Calculated properties

compound  space group  case  functional  remark  result
Cu2Sc  I4/mmm, no. 139  -  DFT-HSE06  not checked against measurements  Sharvin conductance per unit area through the (001) plane 0.472 ×10¹⁵ S/m²; Sharvin conductance per unit area through the (100) plane 0.517 ×10¹⁵ S/m²; Sharvin conductance per unit area through the (110) plane 0.562 ×10¹⁵ S/m²; Sharvin conductance per unit area through the (101) plane 0.526 ×10¹⁵ S/m²; Sharvin conductance per unit area through the (111) plane 0.556 ×10¹⁵ S/m²; orientation-averaged ballistic conductance per unit area 0.530 ×10¹⁵ S/m²
beta-Ga2O3  C2/m, no. 12  C(O)–Mg(Ga), lowest-energy configuration for each charge state  DFT-HSE06  the pair may not be bound; the supercell may bias an open shell's anisotropy; its two charges lie on unlike sites or axes; a charge isn't stable at this strain; not checked against measurements  CTL (-1/-2) referenced to the valence band edge, -2% in-plane biaxial strain on (001) 3.615 eV